Simulation summary

According to rev-vdW-DF2, CH3 adsorbed on Al-terminated Al3Ti(110) precovered with 10.7 C per nm² (1.4 nm² cell) (remark: the surface itself rearranges; the layer rearranges into a lower form than its reference; the layer has a lower arrangement that the search missed; may include a further rebuilding of the surface) has a net Bader charge on the adsorbate of -0.74 e, a work function change on adsorption of 0.14 eV and a highest harmonic wavenumber of the adsorbate of 3004 cm-1.

At the rev-vdW-DF2 level, CHCHCHCCH on Al-terminated NiAl(100) shows a net Bader charge on the adsorbate of -3.32 e, a work function change on adsorption (one adsorbate per 1.0 nm²) of -0.14 eV and a highest harmonic wavenumber of the adsorbate of 3013 cm-1.